compound	space group	system	theory	remark	result	experiment
CuBr3	P3121	-	rev-vdW-DF2	-	calculated band gap 0.12 eV	-
FeNiAs2	P21/m	double counting: fixed, kelvin: 600	PBEsol+DMFT at 600 K with a fixed double counting, paramagnetic	-	charge gap of the paramagnetic DMFT solution 0.0 eV; DFT+DMFT mass enhancement factor 2.0; Sommerfeld coefficient γ per formula unit from DMFT 16.8 mJ/(mol K²); largest screened local moment along one axis from paramagnetic DMFT 0.9 μB; maximum instantaneous local moment along a single axis (DMFT) 1.95 μB	-
Mn(OH)3	P1	-	r²SCAN+rVV10	-	mean atomic volume 7.4 A^3/atom	-
K2AgAuF8	Fmmm	-	r2SCAN meta-GGA	-	mean atomic volume 16.8 A^3/atom	-
Cs2CuAuO2	Imm2	-	HSE06+D3	-	calculated minimum vertical gap between the valence and conduction bands 2.36 eV; ρ_calc 6.33 g cm⁻³	-
BiNiF6	R-3	-	r²SCAN+U	-	net spin moment 0.13 μB per atom	-
CsCl-type CoBe	-	-	r2SCAN meta-GGA	the magnetic order is undecided	maximum magnetic moment on an individual atom 0.51 μB; net magnetization 0.31 T; Fermi-level spin polarization magnitude 64 %; energy of the lowest non-ferromagnetic order relative to the ferromagnetic state 3.1 meV per magnetic atom	-
MgTiO2	Cm	non-spin-polarized	r²SCANh	-	formation enthalpy -2.74 eV/atom	-
Pb2YF7	C2/c	-	r²SCANh	-	calculated minimum vertical gap between the valence and conduction bands 5.85 eV; calculated E_gap with SO coupling 5.39 eV; ρ_calc 7.50 g cm⁻³; E_hull (compound itself excluded from the hull) 25 meV/atom	-
Y2Fe3Ir	R-3m	-	r2SCAN meta-GGA	-	calculated band gap 0.00 eV	-
YRh2Al3	P6/mmm	-	r2SCAN meta-GGA	-	mean atomic volume 17.0 A^3/atom	-
IrTeBr	P-3m1	-	r²SCAN+D4	-	formation enthalpy -0.32 eV/atom	-
Sn	Cmcm	-	DFT (PBE)	-	ρ_calc 4.97 g cm⁻³; crystal binding energy relative to isolated atoms 3.10 eV/atom; DOS at the Fermi level 0.03 per eV per atom	Sn (phase not stated): cohesive energy = 301 kJ/mol, or 3.12 eV per atom (atomization enthalpy at 0 K); Sn (white, I41/amd): density = 7298 kg/m³ (293 K)
MgHfFe3Ge	P-3m1	-	r2SCAN meta-GGA	-	ρ_calc 8.36 g cm⁻³; E_hull (compound itself excluded from the hull) 76 meV/atom; crystal binding energy relative to isolated atoms 4.54 eV/atom; DOS at the Fermi level 0.48 per eV per atom	-
NaPbIF2	P21/m	-	HSE06+D3	-	mean atomic volume 22.9 A^3/atom	-
K2MnCl4	I4/mmm	-	r²SCAN+U+rVV10	-	ρ_calc 2.38 g cm⁻³; E_hull (compound itself excluded from the hull) 20 meV/atom	-